Q: What does PET-OMat-S (machine-learned potential) give for Cu2S2Se2SiZn (space group C2)?
A: The G_VRH is 32.34 GPa, the isotropic Young's modulus in the Voigt–Reuss–Hill (VRH) scheme is 84.34 GPa and the Poisson's ratio ν_H in the Hill approximation is 0.304.